DFT results

Calculations on single Mn atom on free-standing ML 1T-ZrS₂ with a top-bottom S vacancy pair at the shortest possible separation with RPBE on r2SCAN+rVV10 geometries (remark: not checked against measurements; the empty opening is metastable) yield a permeation barrier across the sheet, referenced to the landing site of 1.30 eV.
With ωB97M-V//ωB97X-D3(BJ), we obtain for the gas-phase dissociative ionization e⁻ + RhCl2(NH2) → RhCl2 + NH2⁺ + 2 e⁻ (remark: not checked against measurements; unsure, as CCSD(T) disagrees; a ground state's spin is unsure) a thermochemical threshold at 0 K of 13.06 eV.
Calculations on the etch step (*O)SiF3 + HCl(g) → *OH + SiClF3(g) (HCl breaking the last Si-O back bond; once the site has reacted with 2 HF) on amorphous SiO₂ surface with an OH density of 4.1 nm⁻² (Si site, starting bonds (Å): F 1.56, F 1.57, F 1.57, O 1.60, cell 1.45 nm²) with ωB97M-V//r2SCAN+rVV10 (remark: not checked against measurements; one patch of a glass that a learned potential made; one site of one small amorphous model; the surface is metastable, as it has a lower form) yield an energy of adsorption before the reaction step (negative if bound) of -0.37 eV, a ΔE (separated reactants → separated products) of 0.55 eV, a best-site net reaction energy including product desorption, relative to the separated reactants of 0.38 eV and a reaction energy before product desorption, relative to the separated reactants of 0.15 eV.
With HSE06 (partly with r2SCAN force constants) + T-matrix and Boltzmann transport, we obtain for a magnesium-for-gallium substitution (MgGa) in beta-Ga₂O₃ (C2/m) (octahedral Ga site, -1 charge state, free-carrier scattering neglected, defect concentration 1×10²⁰ cm⁻³, directionally averaged) (remark: the same calculation in r2SCAN missed its lab check on dopants that give free carriers) a lattice thermal conductivity κ_L at 300 K in the mass-only approximation for defect scattering of 15.8 W m⁻¹ K⁻¹.
With r2SCAN+rVV10, we obtain for Er-doped tetragonal (P42/nmc) Hf₀.₅Zr₀.₅O₂ with Er on 6.25% of cation sites and compensating vacancies on 1.56% of O sites (0 GPa, Hf₁₅Zr₁₅Er₂O₆₃ quasirandom supercell, single configuration) (remark: not checked against measurements) a ⟨ε_∞⟩ of 4.89.
Calculations on tungsten incorporated at one Si lattice site 3.1 Å beneath the Si-terminated (111) surface of TiSi₂ (C54) (c > b > a cell setting) with rev-vdW-DF2 (remark: this method missed its lab check on pure metals; the clean surface is partly reconstructed) yield a substitution energy of W for Si relative to bulk W and bulk Si of 1.44 eV and an energy of segregation from the corresponding site 4.4 Å deep to this site (negative if favorable) of -0.51 eV.
With r2SCAN+rVV10, we obtain for one Pt atom on free-standing monolayer 1H-MoS2 with two S vacancies, one in each face and as close as they can be, at 6% biaxial tension (where it lands) an electrons lost by Pt according to Bader charge analysis of -0.81 e and a closest Pt–Mo distance of 2.40 angstrom.
With ωB97M-V/SMD//B3LYP-D4 with 12 explicit outer waters and a learned potential's vibrations, we obtain for the aqueous conversion of [Cu(C2H3N3)(OH)] (linear, singlet, ligand bound by 1 ring N, protonated at ring N) to [Cu(C2H2N3)(H2O)2] (T-shaped, singlet, ligand bound by 1 ring N) (balanced by liquid water; ligand, in any protonation state: 1,2,4-triazole) (remark: not checked against measurements; unsure by about 10 kJ/mol) a ΔG⦵ at 25 °C of 2.0 kJ/mol.
Calculations on hydrolysis of the Si–N bond in the silicon nitride cluster model SiF₃-NHSiH₃ by water in aqueous solution (microsolvated by 3 additional waters, in pure water, associative channel) with LC-ωPBE-D3(BJ)/SMD//B3LYP-D4 (remark: this method missed its lab check) yield a relative Gibbs energy of the post-reaction complex (25 °C, separated reactants as zero) of -50.3 kJ/mol.
Calculations on the surface step NH₂* + O* ⟶ NH* + OH* on TaSi₂(10-12) terminated by Si with RPBE//rev-vdW-DF2 (remark: not checked against measurements; the surface itself rearranges) yield a ΔE_r (each adsorbed species calculated separately) of 0.47 eV.
With DFT (LDA), we obtain for the tetragonal polymorph of ZrO₂ (P42/nmc) with 12.5% of its cation sites taken by Al and 6.25% by Mo (0 GPa, Zr₂₆Al₄Mo₂O₆₄ quasirandom supercell, single configuration) (remark: the same calculation in r2SCAN+rVV10 missed its lab check; the tetragonal cell is distorted, and is tetragonal only on average) an average low-frequency dielectric constant at constant strain of 30.6, a smallest eigenvalue of the static ε_r tensor at zero strain change of 20.8, an intermediate principal value of the clamped static dielectric tensor of 30.9 and a greatest principal value of the static relative permittivity tensor at zero strain change of 40.1.
With r2SCAN+rVV10, we obtain for the reaction PH3(g) → PH2* + H* (dissociative adsorption) at the two atoms of one dimer (bare Ge and bare Ge) on adsorbate-free Si(001)-(2×1) surface whose three outermost layers are germanium (A = 2.36 nm² per surface cell) a formed P-Ge bond length in the final state (FS) of 2.33 angstrom and a formed H-Ge bond length in the final state (FS) of 1.54 angstrom.
With HSE06 on r2SCAN geometries, we obtain for an In atom (bonded to 4 O; to 5 O without the defect; 2.98 Å from the defect) at an O vacancy (charge +2; the missing O was bonded to 3 In; nearest metals In at 2.3 Å, In at 2.4 Å, In at 3.0 Å, Ga at 3.5 Å and In at 3.6 Å) in amorphous InGaZnO₄ with a low mass density of 5.53 g cm⁻³ (remark: such values missed their lab check, which had only other elements; a learned potential made the glass; includes a lasting rearrangement of the glass) a QCC C_Q for In-115 of -433 MHz.
Calculations on the aqueous half-reaction [Cu(C6H5O7)(H2O)3]⁻ + e⁻ ⇌ [Cu(C6H5O7)(H2O)]²⁻ + 2 H2O (ligand, in any protonation state: citrate) with ωB97M-V/SMD//B3LYP-D4 with 12 explicit outer waters (remark: the method's mean absolute error on like measurements is 0.19 V) yield a standard reduction potential E° versus the standard hydrogen electrode of -0.32 V.
With r2SCAN-D4//ωB97X-D3(BJ), we obtain for gaseous ZrCl3⁻ (singlet, anion of: zirconium trichloride) (remark: a ground state's spin is unsure) an E_el(S = 1) − E_el(S = 0) of 0.00 eV.
With ωB97M-V//ωB97X-D3(BJ), we obtain for gaseous Al(dmae) (name: (2-dimethylaminoethoxo)aluminium) an E(cation//cation) − E(cation//neutral) of -0.41 eV.
With LDA + Kubo-Greenwood on PBEsol geometries, we obtain for randomly distributed P_Ir substitutional defects in cubic Ir (Fm-3m) (2.9 defects per 100 lattice sites, static lattice, directionally averaged) (remark: not checked against measurements; spin-orbit coupling, which is left out, would probably raise it) a ρ_res of 14.5 μΩ-cm and a residual resistivity per unit defect concentration of 5.0 μΩ cm per % of sites.
With HSE06 on r2SCAN geometries, we obtain for an O atom (neighbours Ga at 1.85 Å (which has 4 O), Ga at 1.86 Å (3 O), In at 2.14 Å (5 O); 3.01 Å from the defect) at an O vacancy (charge +1; the missing O was bonded to 1 In and 2 Ga; nearest metals Ga at 2.1 Å, Ga at 2.5 Å, In at 2.6 Å, In at 3.3 Å and Ga at 3.3 Å) in amorphous In-Ga-O with In:Ga = 2:1 (remark: a learned potential made the glass; it may ionize in a larger cell; this form is never the stable one in HSE06) an atomic s spin population ρ_s in the PAW sphere of 0.009 electrons and a p-projected spin density integrated over the atomic PAW sphere of 0.027 electrons.
With PBE0-D3(BJ), we obtain for the gas-phase reaction BiH → Bi + H (remark: spin-orbit coupling is treated only roughly) a Bi-H internuclear distance to the outgoing ligand in the undissociated reactant of 1.792 angstrom, a sum of Wiberg-Mayer bond orders to the leaving ligand of 0.99, a reciprocal of the compliance constant of the bond that breaks of 194 N/m, a Σq_Bader over the atoms of the leaving ligand, reactant state of -0.29 e and a non-ZPE-corrected dissociation energy to fragments in their unrelaxed geometries of 231 kJ/mol.
Calculations on gaseous GeCl(NH2)2 (name: diamidochlorogermanium) with ωB97M-V without VV10//ωB97X-D3(BJ) (remark: not checked against measurements) yield an electronic contribution to the mean static polarizability of 10.1 Å^3.
Calculations on CH₃N(ads) → CH₂N(ads) + H(ads) on the Ru(0001) surface with optB88-vdW//rev-vdW-DF2 (remark: not checked against measurements) yield a ΔE_r (each adsorbed species calculated separately) of 0.06 eV.
With B2GP-PLYP-D3(BJ)//ωB97X-D3(BJ), we obtain for the gas-phase dissociative ionization e⁻ + ZnEt(iBu) → Zn(iBu) + C2H5⁺ + 2 e⁻ (remark: not checked against measurements) a thermochemical threshold at 0 K of 10.86 eV.
With DD-r2SCAN, we obtain for a vacancy on the nitrogen sublattice (VN) in wurtzite AlN (P6₃mc) (N↑ − N↓ equivalent to 1 μB at q = 0 and 0 μB at q = -1) (remark: the spin is unsure; a lower electronic state was found; such values missed their lab check) a vertical optical emission energy, conduction band to defect, charge 0 before capture of 0.33 eV, a vertical photoionisation energy for electron release from charge state -1 of 2.07 eV, a vertical emission energy for radiative capture of a hole by the defect in charge state -1 of 4.58 eV and a vertical optical ionization energy, hole to the valence band, initial charge state 0 of 6.32 eV.
With ωB97M-V/SMD//B3LYP-D4, we obtain for the aqueous cleavage of the Ge-H bond of GeH(GeH3)2-H (a cluster model of germanium) by water (4 further explicit waters, in pure water, direct path with no adduct) (remark: this method missed its lab check; the change with temperature is unreliable; ωB97M-V's barriers for Ge and SiGe are far above those from measured etch rates) a free energy of activation ΔG_act (80 °C, max. rise from reactants or any prior minimum) of 200.8 kJ/mol, a log10 of the Eyring rate constant per bond (s⁻¹) in pure water at 80 °C of -16.8, a free energy of activation ΔG_act (160 °C, max. rise from reactants or any prior minimum) of 216.7 kJ/mol and a log10 of the Eyring rate constant per bond (s⁻¹) in pure water at 160 °C of -13.2.
With RPBE//r2SCAN+rVV10, we obtain for the reaction HfCp2Cl2 → Hf(C5H5)2Cl* + Cl* (HfCp2Cl2 = dichlorobis(cyclopentadienyl)hafnium) on clean (100) surface of TiN (A = 1.16 nm² per cell) (remark: not checked against measurements) an adsorbed-product state energy with respect to the isolated reactants of 1.00 eV.
Calculations on a surface O atom (bonded to H and 2 Zr, and to Hf of the adsorbate; 0.1 Å above the adsorbate-free surface's top heavy atom) beside the adsorbed product of the step O-H* + HfCl4 → O-HfCl3* + HCl on hydroxylated monoclinic ZrO2(001), with 7.5 bridging OH per nm² (coverage 0.93 per nm²) with r2SCAN on r2SCAN+rVV10 geometries (remark: the product may have lower forms) yield a net Bader charge of the oxygen atom in the ground state of -1.33 e and a Bader charge of O with the core hole (hole charge included) of -0.84 e.
With DD-PBE0 on HSE06 geometries, we obtain for the copper–vacancy complex (CuZn–VZn) in B4 ZnO (charge +1, spin 2, about C1 symmetry, nucleus: Cu with 4 O at 1.82 to 1.94 Å, part of the defect and with the most spin) (remark: not checked against measurements; the ground state is unsure; sensitive to the k-mesh; rough, as it's sensitive to the k-mesh) a ⁶³Cu NQCC (eQV_zz/h) of 60.3 MHz.
With optB88-vdW//rev-vdW-DF2, we obtain for HBr on Al-terminated Al₃Ta(110) (remark: the same calculation in rev-vdW-DF2 missed its lab check) an adsorption energy, with more negative values meaning stronger binding of -0.33 eV.
Calculations on an ordered monolayer of the thiol C10H5F17S (R-SH → RS* + ½ H2, R = 1H,1H,2H,2H-perfluorodecyl) on bare Mo(110) (2.86 molecules per nm², 1 per cell) with rev-vdW-DF2 (remark: this kind of calculation missed its lab check) yield a film thickness from the topmost atom of the uncoated substrate to the topmost atom of the monolayer, ignoring hydrogen of 12.1 angstrom.
Calculations on a Zn atom (bonded to 3 O and 1 H; to 4 O without the defect; 1.75 Å from the defect) at interstitial H (charge -1; as H on metal; nearest metals Zn at 1.7 Å, Zn at 1.8 Å, Zn at 2.2 Å, Zn at 2.7 Å and Zn at 2.9 Å) in amorphous indium gallium zinc oxide with an atomic ratio of In:Ga:Zn = 1:1:4 with HSE06 on r2SCAN geometries (remark: such values missed their lab check; a learned potential made the glass; usually not the lowest form at this charge) yield a C_Q (e²qQ/h) of ⁶⁷Zn of 12.2 MHz.
Calculations on gaseous AlF3(CO)⁺ (doublet, in loosely held pieces, cation of: carbonyltrifluoroaluminium) with ωB97X-D3(BJ) (remark: DFT may falsely share the charge between the ion's pieces) yield a Hirshfeld atomic charge of Al of 1.02 e, a lowest Hirshfeld partial charge on any F atom of -0.24 e, a max. Hirshfeld charge on one F atom of -0.02 e, an Al Hirshfeld spin population of 0.02, a least positive Hirshfeld spin population of any fluorine atom of 0.00 and a highest Hirshfeld-partitioned spin population at a single F center of 0.27.
With dielectric-dependent range-separated hybrid r2SCAN, we obtain for a vacancy of Se beside a vacancy of Se across the layer in free-standing monolayer SnSe (puckered) (remark: one charge is never the lowest in HSE06 (negative U); such values missed their lab check) a donor level (0/+) above E_v of 0.57 eV, a donor ionization energy (0/+) of 1.62 eV and a (+1/0) charge transition level relative to the vacuum level of -4.51 eV.